Simulation summary

MgTaIrZn intermetallic (space group F$\bar{4}$3m) by r2SCAN → formation energy -0.4 eV/atom
Sr2Lu2AgAuS6 (space group Amm2) by PBEsol → formation energy -1.6 eV/atom
In$_2$O$_2$Sr$_2$Te$_3$ (space group C2/m) by SevenNet-l3i5 (machine-learned potential) → formation energy -1.4 eV/atom
In4NP3 (space group P3m1) by LDA → formation energy -0.1 eV/atom